Simulation summary

sapphire (Al2O3), complex of La replacing Al and Zr replacing Al, charge 0, spin 1/2, about C3 symmetry, nucleus: O with 3 Al at 1.81 to 1.94 Å and 1 La at 2.15 Å, 4.06 Å from the atom with the most spin, mean of 3 alike by DFT-HSE06 → oxygen-17 hyperfine interaction tensor eigenvalue closest to zero -1.62 MHz, principal component of A(¹⁷O) with the second-largest magnitude -1.64 MHz, principal component of A(¹⁷O) with the largest absolute value -3.40 MHz, core correction A1c to the ¹⁷O Fermi-contact hyperfine coupling 0.20 MHz
ferroelectric orthorhombic HfO2, complex of C replacing O and Y replacing Hf, charge 0, spin 1/2, on the O site with 4 Hf at a mean 2.18 Å, about C1 symmetry, nucleus: O with 2 Hf at 1.99 to 2.11 Å and 1 Y at 2.26 Å, 2.62 Å from the atom with the most spin by DFT-HSE06 (remark: the electron may be partly the host's own) → oxygen-17 hyperfine interaction tensor eigenvalue closest to zero -13.0 MHz, principal component of A(¹⁷O) with the second-largest magnitude -13.2 MHz, principal component of A(¹⁷O) with the largest absolute value -29.7 MHz, core correction A1c to the ¹⁷O Fermi-contact hyperfine coupling 4.10 MHz
monoclinic ZrO2 (P2_1/c, #14), Pd replacing Zr, charge -1, spin 1/2, about C1 symmetry, nucleus: O with 2 Zr at 2.00 to 2.08 Å and 1 Pd at 2.24 Å, 2.24 Å from the atom with the most spin by DFT-HSE06 → oxygen-17 hyperfine interaction tensor eigenvalue closest to zero -68.6 MHz, principal component of A(¹⁷O) with the second-largest magnitude -69.4 MHz, principal component of A(¹⁷O) with the largest absolute value -128 MHz, core correction A1c to the ¹⁷O Fermi-contact hyperfine coupling 15.9 MHz
ZrHfO4 (Pc, #7), complex of Sc replacing Hf and an O vacancy, polar orthorhombic phase, Hf and Zr in alternate (001) planes, charge +2, spin 1/2, on the O site with 2 Hf and 1 Zr at a mean 2.11 Å, about C1 symmetry, nucleus: O with 2 Zr at 2.17 to 2.27 Å and 1 Sc at 2.24 Å, with the most spin by DFT-HSE06 → oxygen-17 hyperfine interaction tensor eigenvalue closest to zero 73.1 MHz, principal component of A(¹⁷O) with the second-largest magnitude 74.2 MHz, principal component of A(¹⁷O) with the largest absolute value -291 MHz, core correction A1c to the ¹⁷O Fermi-contact hyperfine coupling 104 MHz